RuW2Ta (space group #216) by DFT (PBEsol) -> lowest zone-center optical phonon frequency (negative if imaginary) 134.1 cm⁻¹, conduction-electron mean free path at 300 K 3.528 nm
AlCuTi2 (space group #47) by PET-OMAD-S (machine-learned potential) -> lowest zone-center optical phonon frequency (negative if imaginary) 155.8 cm⁻¹
BaAg2O2 (space group I41/amd) by DFT (r2SCAN) -> lowest zone-center optical phonon frequency (negative if imaginary) 33.69 cm⁻¹
NiTa (space group #129), biaxial ε∥ = +1.5%, (001) plane by vdW-DF -> lowest zone-center optical phonon frequency (negative if imaginary) 132.4 cm⁻¹